Calculated properties

PW6B95-D3(BJ)//ωB97X-D3(BJ) predicts that the gas-phase reaction Rh(Me-amd)(CO)$_2$ + O → Rh(CH$_3$NC(CH$_3$)NCH$_2$)(CO)$_2$ + OH (Me-amd: N,N'-dimethylacetamidinate) (remark: the same calculation in ωB97M-V missed its lab check on activation energies) has a 298 K activation enthalpy for the triplet channel measured from the separated-reactant asymptote of -54.9 kJ mol⁻¹.